DFT results

Crystal & Symmetry & Method & Remark & Result \\
\hline
MnCoGa & I4mm, #107 & GGA-PBEsol & - & magnetocrystalline anisotropy constant K (K > 0 for an easy axis) 0.642 MJ/m³; orbital contribution to the magnetic moment of the most magnetic element 0.016 Bohr magnetons; polycrystalline Poisson's ratio ν (Hill average) 0.331 \\
Ni2Co5Cu & Cmmm, #65 & DFT-LDA & - & magnetocrystalline anisotropy constant K (K > 0 for an easy axis) 0.581 MJ/m³; orbital contribution to the magnetic moment of the most magnetic element 0.076 Bohr magnetons; polycrystalline Poisson's ratio ν (Hill average) 0.295; longitudinal sound speed in the polycrystalline material 6.522 km/s; isotropic aggregate VS 3.517 km/s; elastic Debye temperature θD 540.1 K \\
FrMnSb & P4/nmm, #129 & GGA-PBEsol & - & magnetocrystalline anisotropy constant K (K > 0 for an easy axis) 1.046 MJ/m³; orbital contribution to the magnetic moment of the most magnetic element 0.046 Bohr magnetons; polycrystalline Poisson's ratio ν (Hill average) 0.186; longitudinal sound speed in the polycrystalline material 2.120 km/s; isotropic aggregate VS 1.317 km/s; elastic Debye temperature θD 134.7 K \\
TiFe2Cd & P4/mmm & GGA-PBEsol & doubtful & magnetocrystalline anisotropy constant K (K > 0 for an easy axis) 1.445 MJ/m³; orbital contribution to the magnetic moment of the most magnetic element 0.069 Bohr magnetons; polycrystalline Poisson's ratio ν (Hill average) 0.307; longitudinal sound speed in the polycrystalline material 5.551 km/s; isotropic aggregate VS 2.931 km/s; elastic Debye temperature θD 409.4 K \\